DFT results

ωB97X-D3(BJ) gives gaseous B(vinyl)Cl2⁺ (doublet, cation of: dichloro(vinyl)borane) a distance from central B to ligand C of 1.592 angstrom, a shortest central atom–ligand distance d(B–Cl) of 1.692 angstrom, a longest B–Cl distance from the central atom to a ligand of 1.722 angstrom, a smallest carbon–boron–chlorine angle of 107 degrees, a maximum bond angle θ(C-B-Cl) of 124 degrees and a Cl–B–Cl interatomic angle of 129 degrees. ωB97X-D3(BJ) predicts that gaseous BMe(AsH3)⁻ (doublet, anion of: (arsine)(methyl)boron) (remark: the ion is at best metastable) has a B–C interatomic distance of 1.606 angstrom, a B–As interatomic distance of 2.155 angstrom and an angle As-B-C of 109 degrees. ωB97X-D3(BJ) gives the gas-phase silylation B(CH3)3 + Si2H6 → CH3B(CH3)SiH3 + SiH3CH3 a d(B-C) for the reacting bond of reactant 1 of 1.58 angstrom, a MBO of the reacting B–C bond in reactant 1 of 1.19, a first reactant's Hirshfeld charge on boron of 0.20 e, a length of the Si-Si bond of the second reactant that undergoes reaction of 2.33 angstrom, an order of the reacting silicon-silicon bond in the second reactant from Mayer analysis of 0.95 and a reaction-site Si charge in the second reactant from Hirshfeld population analysis of 0.2 e. ωB97X-D3(BJ) gives gaseous BMe2Br (name: bromodimethylborane) a distance from central B to ligand C of 1.561 angstrom, a B–Br interatomic distance of 1.935 angstrom, an angle Br-B-C of 118 degrees and a C–B–C interatomic angle of 124 degrees.